| Compound | Symmetry | Case | Theory | Remark | Result | expt. |
|---|---|---|---|---|---|---|
| alpha-PbO2-type SnO2 | Pbcn | - | HSEsol | - | onset energy of strong light absorption (abs. coeff. 10/μm) 4.941 eV; power reflection coefficient at 589 nm 10.40 %; refractive index at 589 nm 1.952; Im(ñ) at 589 nm 0.000; refractive index at 193 nm 2.169; Im(ñ) at 193 nm 0.362 | SnO2 (tetragonal, P42/mnm): refractive index 1.997 (293 K) |
| WCdZnCaO6 | R3 | - | SCAN | - | onset energy of strong light absorption (abs. coeff. 10/μm) 3.534 eV; power reflection coefficient at 589 nm 15.57 %; refractive index at 589 nm 2.303; Im(ñ) at 589 nm 0.000; refractive index at 193 nm 1.726; Im(ñ) at 193 nm 0.677 | - |
| Mg3CaGe8O20 | Pm | - | hybrid DFT (HSE06) | - | onset energy of strong light absorption (abs. coeff. 10/μm) 6.125 eV; power reflection coefficient at 589 nm 8.520 %; refractive index at 589 nm 1.825; Im(ñ) at 589 nm 0.000; refractive index at 193 nm 2.147; Im(ñ) at 193 nm 0.217 | - |
| zircon-type ScVO4 | I41/amd | -2.4% uniaxial strain along [001] | DFT (r2SCAN) | - | onset energy of strong light absorption (abs. coeff. 10/μm) 3.969 eV; power reflection coefficient at 589 nm 16.74 %; refractive index at 589 nm 2.385; Im(ñ) at 589 nm 0.000; refractive index at 193 nm 2.460; Im(ñ) at 193 nm 1.451 | - |
| GaNaAsH | P63mc | - | hybrid DFT (HSE06) | - | onset energy of strong light absorption (abs. coeff. 10/μm) 2.867 eV; power reflection coefficient at 589 nm 24.27 %; refractive index at 589 nm 2.942; Im(ñ) at 589 nm 0.002; refractive index at 193 nm 1.962; Im(ñ) at 193 nm 1.787 | - |
| GaBr2 | C2/m | at 3 GPa | evGW0@PBEsol | - | onset energy of strong light absorption (abs. coeff. 10/μm) 4.704 eV; power reflection coefficient at 589 nm 12.35 %; refractive index at 589 nm 2.084; Im(ñ) at 589 nm 0.000; refractive index at 193 nm 2.408; Im(ñ) at 193 nm 0.824 | - |
| double perovskite WCa3O6 | - | +2.4% uniaxial strain along [100] | LC-ωPBE | - | onset energy of strong light absorption (abs. coeff. 10/μm) 10.39 eV; power reflection coefficient at 589 nm 7.020 %; refractive index at 589 nm 1.721; Im(ñ) at 589 nm 0.000; refractive index at 193 nm 1.838; Im(ñ) at 193 nm 0.000 | - |
| ordered Ga0.8Al0.2P0.4As0.6 | Imm2 | +2.4% biaxial strain in the (010) plane, other dimensions held | DFT (PBEsol) | - | onset energy of strong light absorption (abs. coeff. 10/μm) 1.899 eV; power reflection coefficient at 589 nm 39.35 %; refractive index at 589 nm 4.255; refractive index at 193 nm 1.089; Im(ñ) at 193 nm 2.547 | - |
| Y4C3 | I-43d | at 1.5 GPa | hybrid DFT (HSE06) | - | onset energy of strong light absorption (abs. coeff. 10/μm) 1.913 eV; power reflection coefficient at 589 nm 40.32 %; refractive index at 589 nm 4.343; Im(ñ) at 589 nm 0.749; refractive index at 193 nm 1.971; Im(ñ) at 193 nm 1.697 | - |
| KCN | Cc | - | hybrid DFT (HSE06) | - | onset energy of strong light absorption (abs. coeff. 10/μm) 7.689 eV; power reflection coefficient at 589 nm 4.040 %; refractive index at 589 nm 1.503; Im(ñ) at 589 nm 0.000; refractive index at 193 nm 1.692; Im(ñ) at 193 nm 0.000 | KCN (Fm-3m): refractive index 1.41 (single crystal, at 589 nm, 298 K) |
| cubic Mg2Ge | - | +2% uniaxial strain along [001], other dimensions held | mTASK | - | onset energy of strong light absorption (abs. coeff. 10/μm) 3.172 eV; power reflection coefficient at 589 nm 29.17 %; refractive index at 589 nm 3.349; Im(ñ) at 589 nm 0.000; refractive index at 193 nm 0.957; Im(ñ) at 193 nm 2.550 | unstrained Mg2Ge (Fm-3m): refractive index 3.9 (at 550 nm, approximate value) |
| β-GaSe | - | +1% uniaxial strain along [0001], other dimensions held | TASK | - | onset energy of strong light absorption (abs. coeff. 10/μm) 3.876 eV; power reflection coefficient at 589 nm 19.60 %; refractive index at 589 nm 2.589; Im(ñ) at 589 nm 0.000; refractive index at 193 nm 1.834; Im(ñ) at 193 nm 1.854 | unstrained GaSe (phase not stated): refractive index 2.6 (mid-infrared) |
| ordered Cs0.5K0.5CaSb | P4mm | - | DD-RSH-CAM | - | onset energy of strong light absorption (abs. coeff. 10/μm) 3.007 eV; power reflection coefficient at 589 nm 19.89 %; refractive index at 589 nm 2.610; Im(ñ) at 589 nm 0.000; refractive index at 193 nm 0.828; Im(ñ) at 193 nm 1.347 | - |
| MgB2GeO6 | R-3 | - | DFT (PBEsol) | - | onset energy of strong light absorption (abs. coeff. 10/μm) 5.665 eV; power reflection coefficient at 589 nm 9.472 %; refractive index at 589 nm 1.889; Im(ñ) at 589 nm 0.000; refractive index at 193 nm 2.307; Im(ñ) at 193 nm 0.380 | - |
| AgMg2O6I | R3 | - | EV93 | - | onset energy of strong light absorption (abs. coeff. 10/μm) 3.991 eV; power reflection coefficient at 589 nm 12.53 %; refractive index at 589 nm 2.083; Im(ñ) at 589 nm 0.143; refractive index at 193 nm 2.035; Im(ñ) at 193 nm 0.383 | - |
| NaF5 | I41/amd | at 10 GPa | evGW0@PBEsol | - | onset energy of strong light absorption (abs. coeff. 10/μm) 1.781 eV; power reflection coefficient at 589 nm 73.56 %; refractive index at 589 nm 6.421; Im(ñ) at 589 nm 6.486; refractive index at 193 nm 0.273; Im(ñ) at 193 nm 0.490 | - |
| ordered Mg0.25Cd0.75Se0.25Te0.75 | P3m1 | -1.2% biaxial strain in the (0001) plane | DFT (r2SCAN) | - | onset energy of strong light absorption (abs. coeff. 10/μm) 2.842 eV; power reflection coefficient at 589 nm 23.04 %; refractive index at 589 nm 2.837; Im(ñ) at 589 nm 0.149; refractive index at 193 nm 1.741; Im(ñ) at 193 nm 2.032 | - |
| Te2O3F2 | P-1 | +3.6% uniaxial strain along [100] | r2SCAN+D3(BJ) | - | onset energy of strong light absorption (abs. coeff. 10/μm) 4.175 eV; power reflection coefficient at 589 nm 13.08 %; refractive index at 589 nm 2.133; Im(ñ) at 589 nm 0.000; refractive index at 193 nm 2.058; Im(ñ) at 193 nm 1.018 | - |
| CuAu-ordered InCuS2 | P-4m2 | +0.8% biaxial strain in the (001) plane | GW (G₀W₀@HSE06) | - | onset energy of strong light absorption (abs. coeff. 10/μm) 2.353 eV; power reflection coefficient at 589 nm 23.43 %; refractive index at 589 nm 2.821; Im(ñ) at 589 nm 0.369; refractive index at 193 nm 2.551; Im(ñ) at 193 nm 1.507 | unstrained InCuS2 (chalcopyrite, I-42d): refractive index 2.6 |
| GaIn2PAs2 | Pm | - | hybrid DFT (HSE06) | - | onset energy of strong light absorption (abs. coeff. 10/μm) 2.271 eV; power reflection coefficient at 589 nm 33.45 %; refractive index at 589 nm 3.704; Im(ñ) at 589 nm 0.372; refractive index at 193 nm 1.750; Im(ñ) at 193 nm 2.707 | - |
| SnMgF6 | P-31c | - | DFT (r2SCAN) | - | onset energy of strong light absorption (abs. coeff. 10/μm) 6.905 eV; power reflection coefficient at 589 nm 3.071 %; refractive index at 589 nm 1.425; Im(ñ) at 589 nm 0.000; refractive index at 193 nm 1.644; Im(ñ) at 193 nm 0.081 | - |
| HfO3 | Cmcm | -1% biaxial strain in the (010) plane | HSE06+D3(BJ) | - | onset energy of strong light absorption (abs. coeff. 10/μm) 7.949 eV; power reflection coefficient at 589 nm 9.658 %; refractive index at 589 nm 1.902; Im(ñ) at 589 nm 0.000; refractive index at 193 nm 2.183; Im(ñ) at 193 nm 0.020 | - |
| Ga2Rb2As2O | C2/m | - | hybrid DFT (HSE06) | - | onset energy of strong light absorption (abs. coeff. 10/μm) 2.888 eV; power reflection coefficient at 589 nm 23.24 %; refractive index at 589 nm 2.848; Im(ñ) at 589 nm 0.185; refractive index at 193 nm 1.984; Im(ñ) at 193 nm 1.764 | - |
| pyrochlore Sn2Bi2O7 | Fd-3m | -2% uniaxial strain along [110] | DFT (r2SCAN) | - | onset energy of strong light absorption (abs. coeff. 10/μm) 4.020 eV; power reflection coefficient at 589 nm 17.11 %; refractive index at 589 nm 2.411; Im(ñ) at 589 nm 0.000; refractive index at 193 nm 2.163; Im(ñ) at 193 nm 2.031 | - |
| Cs3MoO8 | I-42m | - | DFT (PBEsol) | - | onset energy of strong light absorption (abs. coeff. 10/μm) 4.114 eV; power reflection coefficient at 589 nm 10.99 %; refractive index at 589 nm 1.992; Im(ñ) at 589 nm 0.016; refractive index at 193 nm 2.024; Im(ñ) at 193 nm 1.034 | - |
| ordered Ga0.5Al0.5P0.5As0.5 | Pmm2 | - | TASK | - | onset energy of strong light absorption (abs. coeff. 10/μm) 3.463 eV; power reflection coefficient at 589 nm 24.56 %; refractive index at 589 nm 2.965; Im(ñ) at 589 nm 0.000; refractive index at 193 nm 2.214; Im(ñ) at 193 nm 2.779 | - |
| KAlSe2 | I4/mcm | -2.4% biaxial strain in the (001) plane | DFT (PBEsol) | - | onset energy of strong light absorption (abs. coeff. 10/μm) 3.603 eV; power reflection coefficient at 589 nm 20.07 %; refractive index at 589 nm 2.623; Im(ñ) at 589 nm 0.000; refractive index at 193 nm 1.969; Im(ñ) at 193 nm 2.146 | - |
| POCl3 | Pmn21 | at 3 GPa | HSE06+D3 | - | onset energy of strong light absorption (abs. coeff. 10/μm) 7.144 eV; power reflection coefficient at 589 nm 6.751 %; refractive index at 589 nm 1.702; Im(ñ) at 589 nm 0.000; refractive index at 193 nm 2.043; Im(ñ) at 193 nm 0.015 | - |
| Sr4GeSeBr2 | P2/m | - | TASK | - | onset energy of strong light absorption (abs. coeff. 10/μm) 2.238 eV; power reflection coefficient at 589 nm 19.04 %; refractive index at 589 nm 2.496; Im(ñ) at 589 nm 0.331; refractive index at 193 nm 1.857; Im(ñ) at 193 nm 0.883 | - |
| O | P42/mnm | at 2 GPa | sX-LDA | doubtful: the result may have an error that comes from the set-up or the analysis | onset energy of strong light absorption (abs. coeff. 10/μm) 9.781 eV; power reflection coefficient at 589 nm 2.498 %; refractive index at 589 nm 1.375; refractive index at 193 nm 1.445 | O2 (solid) at ambient pressure: refractive index 1.25 (4 K) |
| Li6PO5F | F-43m | - | DFT (PBEsol) | - | onset energy of strong light absorption (abs. coeff. 10/μm) 6.112 eV; power reflection coefficient at 589 nm 5.521 %; refractive index at 589 nm 1.614; Im(ñ) at 589 nm 0.000; refractive index at 193 nm 2.079; Im(ñ) at 193 nm 0.304 | - |
| NaVBr6 | F-43m | - | evGW@r2SCAN | - | onset energy of strong light absorption (abs. coeff. 10/μm) 3.063 eV; power reflection coefficient at 589 nm 18.80 %; refractive index at 589 nm 2.531; Im(ñ) at 589 nm 0.000; refractive index at 193 nm 1.167; Im(ñ) at 193 nm 0.454 | - |